compound, space group, case, method, remark, result
monoclinic Au5Ag2Cu, "C2/m, No. 12", "neutral Ag-on-Au antisite (Ag_Au) (next to 8 Au and 4 Cu), supercell of 32 atoms", BEEF-vdW, -, density of states within about 0.4 eV of the Fermi level 0.282 states/eV per atom
monoclinic Sn2O3 (ditin trioxide), "C2/m, No. 12", -, r²SCAN+D3(BJ), -, mean spacing of the layers 6.622 Å
triclinic VCrRu10, "P1, No. 1", -, GGA-PBEsol, -, density of states within about 0.4 eV of the Fermi level 0.917 states/eV per atom; energy of mixing from CrRu5 and VRu5 in the Cm structure -0.035 meV/atom
hexagonal Ta3TeI7, "P63mc, No. 186", "free-standing 2D crystal, 2 ML", r²SCAN+D3(BJ), -, mean distance to the nearest neighbour 2.809 Å; height between the outermost atoms 11.04 Å; mean spacing of the layers 7.069 Å
L12 TiRh3, -, "Rh-site Au (Au_Rh), sublattice concentration 1/24", PET-OMat-S (machine-learned potential), -, substitution energy 0.32 eV
monoclinic Li2Hf3ZrN6, "Cm, No. 8", -, GGA-PBEsol, doubtful: it relaxed to a cell whose proportions differ from the given one's by over 8%, hole mass (harmonic mean over directions) 0.752 m_e; energy of mixing from LiHf2N3 and LiZr2N3 in the P-3m1 structure 0.358 meV/atom
orthorhombic CaScHf2N4, "Imma, No. 74", -, r²SCAN, -, volume 12.1 Å³ per atom
monoclinic SrN (strontium mononitride), "C2/m, No. 12", "N-site P (P_N) (6-fold site), sublattice concentration 1/16", r²SCAN, -, substitution energy -0.33 eV